{"formula": "P4As", "sg": "I4/mmm", "xc": "WC", "near-Fermi-level density of states (DOS, window half-width ≈ 0.2 eV) [states/eV per atom]": 0.375}
{"formula": "HgZnSeTe", "sg": "R3m", "xc": "DFT-PBE", "near-Fermi-level density of states (DOS, window half-width ≈ 0.2 eV) [states/eV per atom]": 0.530, "mean carrier speed at the Fermi energy [10⁵ m/s]": 5.026}